Simulation summary

DFT (r2SCAN) predicts that a Ga atom (bonded to 4 O; 3.94 Å from the defect) at an O vacancy (charge +2; the missing O was bonded to 1 Ga and 3 Zn; nearest metals Zn at 1.9 Å, Zn at 2.4 Å, Ga at 2.8 Å, Zn at 3.0 Å and Zn at 3.1 Å) in a-In–Ga–Zn–O with cation ratio In:Ga:Zn = 1:3:6 (remark: not checked against measurements; a learned potential made the glass; without the cell's charged background, about 0.2 eV higher per unit of positive charge; with the core hole its sign may differ) has an initial-state Ga 1s binding-energy shift (relative to its element's mean in the defect-free film) of 0.55 eV and an initial-state Ga 1s binding-energy shift (relative to the same atom without the defect) of 0.18 eV.
PBEsol ΔSCF on r²SCAN+rVV10 geometries predicts that a surface Ru atom (bonded to 6 Al and 4 Ru, and to Cl of the adsorbate; 0.1 Å above the adsorbate-free surface's top heavy atom; one of 3 alike) beside reacted GaCl3 (split into ClGa (on Ru) and 2 × Cl (on Al and Ru)) on bare RuAl(110) surface (adsorbed at an areal density of 1.00/nm²) (remark: its lab check passed, but had no case like this; its calibration, in a metal, may not carry over; other products may be lower) has a core-level Ru 3d5/2 binding energy (from the Fermi level, calibrated to one measured line) of 278.67 eV.